DFT results

| Formula | Space group | Case | Functional | Cell volume per atom [A^3/atom] |
|---|---|---|---|---|
| orthorhombic K2Rb2SeS | Pmn2_1 | +0.5% biaxial strain in the (010) plane | r2SCAN | 34.5 |